DFT results

1. Ta3MoC4 (Pm-3m): MS2 DOS near EF (about ±0.2 eV) 0.388 states/eV per atom
2. MnFe4Al3 (No. 123), +2% uniaxial strain along [001], other dimensions held: PET-OMat-S (machine-learned potential) energy difference ΔE with respect to the unstrained lattice 3.297 meV/atom, applied uniaxial stress (σ > 0 for tension) 4.428 GPa
3. BaSrIn4O8 (No. 6): DFT (r2SCAN) shortest O nearest-neighbour distance 2.154 angstrom, d_max from O to its first coordination shell 2.287 angstrom
4. Na2ZnSnSe4 (No. 121), at 1 GPa: DFT (r2SCAN) calculated direct gap Eg,dir 2.153 eV
5. CoOF (No. 92), on the lattice of TiOF: HSEsol total magnetic moment per atom 1.3 μB/atom
6. Np2Rh2Al (P4/mbm): DFT (r2SCAN) formation energy per atom -0.6 eV/atom
7. In2Al3AsP4 (R3m), +0.8% biaxial strain in the (0001) plane: hybrid DFT (HSE06) conduction-band effective mass 0.35 mₑ
8. Be2Zn3Se3Te2 (No. 8): DFT (r2SCAN) conduction-band effective mass 0.17 mₑ